Calculated properties

* TaNb3C2N2 (I4/mmm): DFT (r2SCAN) enthalpy of formation -0.90 eV per atom